At the DFT-r2SCAN level, Ca2O10P2U (C2/m) shows a mean distance from the Ca site to its 12 nearest neighbours of 2.777 Å.